Sr2AgCu3P4 (P-4m2), neutral Cu-on-P antisite (site 1 of 3), 30-atom cell | rev-vdW-DF2 | density of states within about 0.4 eV of the Fermi level 0.315 states/eV per atom
TiPt5, film with its surfaces parallel to the (100) planes, about 10 Å thick, with Co for the outermost Pt | vdW-DF-cx (remark: doubtful) | density of states within about 0.2 eV of the Fermi level 1.197 states/eV per atom | spin polarisation near the Fermi level -60.52 % | largest spin moment on one atom 1.675 μB
monoclinic Mg2SeTe (Cm), Sb incorporated on the Se sublattice (site 2 of 2), 1 in 12 | BEEF-vdW | net spin moment of the cell 1 μB | largest spin moment on one atom 0.250 μB
(100) monoclinic cesium tetrafluoroantimonate surface (C2), 3.8 Å film | DFT (r2SCAN) | ionization energy 7.1 eV
tetragonal Sc5Pd4Zn (P4/mmm), neutral vacant Pd site (site 2 of 2), 40-atom cell, from the pure elements | DFT (r2SCAN) | defect formation energy 2.4 eV
Fr4TiSe4 (I-42m), neutral Fr vacancy, 36-atom cell | vdW-DF2 (remark: doubtful: the moment doesn't fit the electron count, so bands are partly filled on this k-mesh) | calculated widest gap near the Fermi level 2.025 eV | calculated gap between filled and empty levels 0.000 eV
(100) tetragonal TaZn8 surface (I4/mmm), 8.2 Å film | DFT (r2SCAN) | surface energy 1.0 J/m2
trigonal GaAlPSb (P3m1), neutral Ga-on-P antisite (site 1 of 3), 48-atom cell | DFT (r2SCAN) (remark: doubtful: the moment doesn't fit the electron count, so bands are partly filled on this k-mesh) | calculated gap between filled and empty levels 0.000 eV
tetragonal Y3ScIn4 (P4/mmm), neutral vacant In site (8-fold site), 32-atom cell, from the pure elements | hybrid DFT (HSE06) (remark: doubtful: it includes the strain energy of another functional's geometry) | defect formation energy 1.3 eV
trigonal Sc3Zn4Si2 (P31m), In incorporated on the Si sublattice, 1 in 6 | OFR2 | density of states within about 0.4 eV of the Fermi level 0.336 states/eV per atom
FeAuSb4 (P2/m) | DFT-PBEsol (remark: without LO-TO splitting) | top optical phonon 290 cm-1
(010) monoclinic Pd6ZnIn5 surface (C2/m), 13.7 Å film | DFT (r2SCAN) | surface energy 0.9 J/m2